[RPBE] In diffusion in Ru (bulk) (remark: the same calculation in r2SCAN missed its lab check): relative energy of substitutional In, referenced to the most stable In state there = 0.00 eV, relative stability of the In_Ru–V_Ru pair (energy above the most stable In state there) = 2.14 eV